r²SCAN+rVV10 gives C14H12Cl6Si2 (P-1) a field gradient Vzz (Si) of -5.16 ×10²¹ V/m² and a field gradient's asymmetry (Si) of 0.05. r2SCAN meta-GGA gives Mg3CuZn8 (R3m) a field gradient Vzz (Cu) of -0.21 ×10²¹ V/m², a field gradient's asymmetry (Cu) of 0.00, a quadrupole coupling size (Cu) of 1.13 MHz and a highest NQR line (Cu) of 0.563 MHz. r2SCAN meta-GGA predicts that Ca2GaAl (Cmcm) has a field gradient Vzz (Ca) of -1.62 ×10²¹ V/m², a field gradient's asymmetry (Ca) of 0.43, a quadrupole coupling size (Ca) of 1.60 MHz, a highest NQR line (Ca) of 0.335 MHz, a field gradient Vzz (Ga) of -5.32 ×10²¹ V/m² and a field gradient's asymmetry (Ga) of 0.47. r²SCAN+rVV10 predicts that MgC20N2F28 (P-1) has a field gradient Vzz (Mg) of -6.46 ×10²¹ V/m², a field gradient's asymmetry (Mg) of 0.08, a quadrupole coupling size (Mg) of 31.1 MHz, a highest NQR line (Mg) of 9.31 MHz, a field gradient Vzz (N) of -11.3 ×10²¹ V/m² and a field gradient's asymmetry (N) of 0.87. r2SCAN meta-GGA predicts that Ra3SrSn2O6 (P-3m1) has a field gradient Vzz (Sr) of -3.01 ×10²¹ V/m², a field gradient's asymmetry (Sr) of 0.00, a quadrupole coupling size (Sr) of 22.2 MHz, a highest NQR line (Sr) of 3.69 MHz, a field gradient Vzz (Sn) of -24.8 ×10²¹ V/m² and a field gradient's asymmetry (Sn) of 0.00. r²SCAN+U predicts that Sr2La2CuMnO8 (C2/m) has a field gradient Vzz (Cu) of -15.5 ×10²¹ V/m², a field gradient's asymmetry (Cu) of 0.26, a quadrupole coupling size (Cu) of 82.5 MHz, a highest NQR line (Cu) of 41.7 MHz, a field gradient Vzz (Mn) of -3.06 ×10²¹ V/m² and a field gradient's asymmetry (Mn) of 0.49. r2SCAN meta-GGA gives Cr2MnZnN (Amm2) a field gradient Vzz (N) of 1.45 ×10²¹ V/m², a field gradient's asymmetry (N) of 0.21, a quadrupole coupling size (N) of 0.717 MHz and a highest NQR line (N) of 0.575 MHz. r2SCAN meta-GGA predicts that Li2LaCeO2Se2 (P4mm) has a field gradient Vzz (Li) of -0.026 ×10²¹ V/m², a field gradient's asymmetry (Li) of 0.46, a quadrupole coupling size (Li) of 0.025 MHz, a highest NQR line (Li) of 0.013 MHz, a field gradient Vzz (La) of 9.43 ×10²¹ V/m² and a field gradient's asymmetry (La) of 0.04.